Simulation summary

- Pt2RuY3 (P4/mmm): r2SCAN optical absorption per unit volume of a small spherical particle in water between 400 and 700 nm 25 μm²/μm³, optical absorption per unit volume of a small spherical particle in water between 700 and 1350 nm 5.0 μm²/μm³